First-principles data

Compound  Space group  Case  Theory  Remark  Result
Pd₅AuIn₂  I4/mmm, No. 139  -  PET-OMAD-S (machine-learned potential)  without LO-TO splitting  maximum zone-center phonon frequency (no LO-TO splitting) 198 1/cm
RbSnAs  P3m1, No. 156  -  LDA  -  bulk modulus 32 GPa
BeHg2ZnTe4  R3m  -  PBEsol  without LO-TO splitting  maximum zone-center phonon frequency (no LO-TO splitting) 458 1/cm
Rb₂Ag₂ThS₄  C2/m, No. 12  -  rev-vdW-DF2  -  calculated E_gap 1.50 eV
fluorite-type platinum dialuminide  -  -  EAM (force field)  without LO-TO splitting  maximum zone-center phonon frequency (no LO-TO splitting) 245 1/cm
Ti₂ZnN MAX phase  -  +2% biaxial strain in the (0001) plane  PBEsol  -  DOS within ~0.2 eV of E_F 0.467 states/eV per atom; strain-induced change in total energy 10.59 meV atom⁻¹; mean in-plane stress σ_∥ (positive = tensile) 6.734 GPa
Ag₅Li  Pmmm, No. 47  -  GAM  doubtful: it relaxed to a cell whose proportions differ from the given one's by over 8%  enthalpy of formation -0.01 eV atom⁻¹
LiPdP  F4̄3m, No. 216  -  MACE-MPA-0 (machine-learned potential)  -  bulk modulus 82 GPa
Sr₂SiO₄ (strontium orthosilicate)  Fddd, No. 70  -  PBEsol  -  calculated E_gap 4.01 eV
Au₂SiSe₃  Cc, No. 9  -  PET-OMat-S (machine-learned potential)  -  G_VRH 11.38 GPa; VRH-averaged elastic modulus E 27.16 GPa; Poisson's ratio (Voigt–Reuss–Hill average) 0.193; polycrystalline P-wave velocity 2.093 km s⁻¹; polycrystalline transverse sound velocity 1.291 km s⁻¹; Debye temperature (elastic) 141.8 K
MgAg2Cu  I4/mmm  -1.2% biaxial strain in the (110) plane  PBEsol  -  average volume per atom 15.4 Å^3/atom
BaAgGa₃  I4mm, No. 107  +0.8% biaxial strain in the (001) plane  PBEsol  -  average volume per atom 22.4 Å^3/atom
ZrAl₂ (zirconium dialuminide)  P6/mmm, No. 191  -1.5% uniaxial strain along [1-100]  r²SCAN  without LO-TO splitting  maximum zone-center phonon frequency (no LO-TO splitting) 428 1/cm
half-Heusler TiPtGe  -  +0.75% uniaxial strain along [110]  GW (G₀W₀@HSE06)  -  calculated lowest direct bandgap 2.355 eV
PtLiZn  I4mm, No. 107  -  PBEsol  -  DOS within ~0.2 eV of E_F 0.260 states/eV per atom; Fermi velocity averaged over the Fermi surface 7.304 10⁵ m/s; directionally averaged bare plasma frequency 6.047 eV; Drude plasma frequency for light polarized in the basal plane 5.226 eV; bare c-axis plasma frequency ω_p,c 7.420 eV; bulk resistivity × MFP, directional mean 12.61 10⁻¹⁶ Ω m²
FeAlGe  P4/nmm  +2.25% shear strain between [110] and [001]  PBEsol  without LO-TO splitting  maximum zone-center phonon frequency (no LO-TO splitting) 360 1/cm
ordered Hf₀.₅Ti₀.₅Se₂  P2/m, No. 10  at 4 GPa  optB88-vdW  -  average volume per atom 21.7 Å^3/atom
Sn₂TiS₅Se  Cm, No. 8  -  rVV10  -  average volume per atom 23.2 Å^3/atom
Au₂Sc₂SeS₃  Cm, No. 8  -  PBEsol  -  enthalpy of formation -1.05 eV atom⁻¹
Fe₂Ga₂S₅  P3̄m1, No. 164  +1.2% uniaxial strain along [11-20]  r²SCAN+rVV10  not the ground state; without LO-TO splitting  maximum zone-center phonon frequency (no LO-TO splitting) 436 1/cm
BaCaCu₂AsP  C2/m, No. 12  -  optB86b-vdW  -  DOS within ~0.4 eV of E_F 0.181 states/eV per atom
Sr2SeTe  R-3m  -  r²SCAN  -  average volume per atom 34.2 Å^3/atom
Cs₂PbClBr₅  I4mm, No. 107  -  r²SCAN  -  enthalpy of formation -1.47 eV atom⁻¹
Hf₂SnS₂Se₄  P3m1, No. 156  +1.5% biaxial strain in the (0001) plane  r²SCAN+D3(BJ)  -  average volume per atom 25.1 Å^3/atom
PbSe₂ (lead diselenide)  Pa3̄, No. 205  -  GFN1-xTB (tight binding)  without LO-TO splitting  maximum zone-center phonon frequency (no LO-TO splitting) 294 1/cm
ordered Ta₀.₅Nb₀.₅Cr₂  F4̄3m, No. 216  -  RPA@r²SCAN  -  enthalpy of formation -0.09 eV atom⁻¹
Rh₃Pt₃Au₂Zn₄  I4/mmm, No. 139  -2.4% uniaxial strain along [001]  PBEsol  -  lowest ω_opt(Γ) (< 0 if imaginary) 69.87 1/cm
Gd₃ZrO  P4̄m2, No. 115  -  r²SCAN  -  average volume per atom 23.6 Å^3/atom
Ti2Ni  I4/mmm  -  MS2  -  DOS within ~0.2 eV of E_F 0.703 states/eV per atom; Fermi velocity averaged over the Fermi surface 3.749 10⁵ m/s
TaMn₄Ru  F4̄3m, No. 216  +2% biaxial strain in the (111) plane, other dimensions held  PBEsol  without LO-TO splitting  maximum zone-center phonon frequency (no LO-TO splitting) 277 1/cm
CaZnSn  P63mc  at 1.5 GPa  r²SCAN  -  DOS within ~0.2 eV of E_F 0.085 states/eV per atom
AlGa2NAs2  Imm2  -  r²SCAN  -  average volume per atom 18.0 Å^3/atom